At the PET-MAD-S 1.6 (machine-learned potential) level, InSn (Cmme) (-4.5% biaxial strain in the (100) plane) shows a volume of 26.6 Å³ per atom.

At the HSEsol level, trigonal ZrS2 (No. 164) shows a calculated smallest direct gap of 2.232 eV.

According to r2SCAN+D3(BJ)-ATM, hexagonal ordered W0.5Mo0.5S2 (No. 187) (remark: without LO-TO splitting) has a highest zone-center phonon frequency of 473 cm⁻¹.

According to r2SCAN, orthorhombic MgCo2O4 (No. 59) (ε_biax = -2.4% in the (100) plane) has a mean electron effective mass of 1.19 electron masses.

At the rev-vdW-DF2 level, trigonal PbHgS2 (No. 156) shows a mean electron effective mass of 0.19 electron masses.

According to r2SCAN, tetragonal LiVNbO4 (No. 95) has a largest spin moment on one atom of 2.500 μB.

At the PBE level, orthorhombic ordered BaZr0.5Ti0.5Se3 (No. 25) shows a lattice constant a of 5.185 Å, a lattice constant b of 10.25 Å, a lattice constant c of 5.280 Å, a density of 5.250 g/cm³ and a mean distance to the nearest neighbour of 2.732 Å.

At the AM05 level, orthorhombic ordered PdIn1.5Al0.5 (No. 65) shows a formation energy of -0.39 eV per atom.

According to MACE-MPA-0 (machine-learned potential), tetragonal Ta4NBr (No. 99) has a shear modulus (Hill average) of 23.61 GPa, a Young's modulus (Hill average) of 64.58 GPa, an elastic constant C11 of 153.2 GPa, an elastic constant C12 of 51.09 GPa, an elastic constant C13 of 42.52 GPa and an elastic constant C33 of 153.6 GPa.

According to LDA, cubic GeS (No. 225) has a calculated band gap of 0.00 eV. In the lab, GeS (orthorhombic, Pnma) shows a band gap of 1.65 eV (direct).

According to LDA, orthorhombic PVO4 (No. 63) (spin-unpolarized) has a density of states within about 0.4 eV of the Fermi level of 0.759 states/eV per atom.

According to rVV10, low cristobalite (SiO2) has an energy relative to the P63/mmc structure of -34.83 meV/atom.

According to revPBE, Ruddlesden-Popper Sr3Mo2O7 (No. 139) has a formation energy of -2.44 eV per atom.

According to GFN1-xTB (tight binding), CuAu-ordered GaP0.5As0.5 (No. 115) (+1% biaxial strain parallel to (001), zero out-of-plane strain) has an energy relative to the unstrained cell of 1.996 meV/atom and a mean in-plane stress, positive in tension of 1.348 GPa.

At the r2SCAN level, HfZr2Ti3N6 (Cm) (+1.5% biaxial strain in the (001) plane) shows a lattice constant a of 16.39 Å, a lattice constant b of 3.173 Å, a lattice constant c of 5.393 Å, a density of 7.410 g/cm³, a mean distance to the nearest neighbour of 2.169 Å and a shortest distance from N to its first shell of neighbours of 2.087 Å.

At the PBE level, tetragonal Pb4SnSe5 (No. 139) (-0.8% strain applied along the [001] axis) shows a mean transverse strain of 0.075 %.